Calculated properties

r²SCAN+rVV10 predicts that the (100) surface of orthorhombic MgHgGe [Pnma] (remark: perhaps lowered by a distortion) has an E$_{surf}$ of 0.55 J/m².